Calculated properties

According to r²SCAN+D3(BJ), a two-dimensional (2D) nanosheet of Sn₅Mg₃O₈ (Cmm2, orthorhombic) (1L nanosheet) has a hole mass (harmonic mean over directions) of 2.800 m_e.